Simulation summary

| Crystal | Space group | System | Theory | Result |
|---|---|---|---|---|
| Ga7AlAs8 | F-43m | interstitial As | r²SCAN with HSE06 band edges | number of unpaired electrons (q = +1) 0.00; number of unpaired electrons (q = 0) 1; number of unpaired electrons (q = -1) 0.00 |
| Ga$_{2}$AlSb$_{3}$ | I$\bar{4}$m2 | Mg substitutional on Ga, at the allowed chemical potentials that minimize its formation energy | r²SCAN+rVV10 with HSE06 band edges | defect formation energy at mid-gap 0.34 eV |
| Ba$_{4}$B$_{2}$ON$_{4}$ | Cmce | Ba-site vacancy, 8f (0, 0.19, 0.31) | DD-RSH-CAM | E(+4/+3) - E$_{VBM}$ 0.73 eV; E$_{CBM}$ - E(+4/+3) 4.17 eV |
| CaRh$_{2}$Sn$_{2}$(101) surface | P4/nmm | half a plane of Ca termination above RhSn | r²SCAN | γ$_{surf}$ 1.10 J/m² |